Calculated properties

Compound; System; Functional; Remark; Result
AlN(10-10) surface with each top-layer Al capped by one NH2 and each top-layer N by one H; those unreacted N-H bonds that were held in place (3 per cell) around the step N-H* + N-Hf(NH2)3* → (N)2Hf(NH2)2* + NH3 (earlier: HfCl4 binds at N-H and loses Cl as HCl, then NH3 replaces the grafted group's Cl with NH2, releasing HCl (three times)), 0.9 nm² cell; finite-field PBEsol; "not checked against measurements; another conformer than in r2SCAN+rVV10; each bond is taken as a local mode"; total IR absorption intensity of these bonds' stretches in the step's initial state (E-field along the surface normal) 100 km/mol
hydroxylated α-cristobalite SiO2(101) (single silanols, 4.9 OH/nm²); those unreacted O-H bonds that were held in place (5 per cell) around the step O-SiMe3* + ZnEt2 → O-ZnEt* + SiMe3Et (earlier: SiMe3(NMe2) binds at O-H and loses NMe2 as HNMe2), 1.6 nm² cell; finite-field PBEsol; "not checked against measurements; each bond is taken as a local mode"; total IR absorption intensity of these bonds' stretches in the step's initial state (E-field along the surface normal) 32 km/mol
OH-terminated α-Al2O3(0001) with 15.3 bridging OH nm⁻²; those unreacted O-H bonds that were held in place (16 per cell) around the step O-H* + O-Hf(OH)3* → (O)2Hf(OH)2* + H2O (earlier: HfCl4 binds at O-H and loses Cl as HCl, then H2O replaces the grafted group's Cl with OH, releasing HCl (three times)), 1.4 nm² cell; finite-field PBEsol; "not checked against measurements; each bond is taken as a local mode"; total IR absorption intensity of these bonds' stretches in the step's initial state (E-field along the surface normal) 106 km/mol
hydroxylated monoclinic HfO2(-111), with 2.3 terminal OH and 2.3 bridging OH per nm²; those unreacted O-H bonds that were held in place (4 per cell) around the step O-H* + SiMe2(NMe2)2 → O-SiMe2(NMe2)* + HNMe2, 1.3 nm² cell; finite-field PBEsol; "not checked against measurements; the product may have lower forms; each bond is taken as a local mode"; total integrated IR intensity of their stretching bands after the step (out-of-plane polarization) 47 km/mol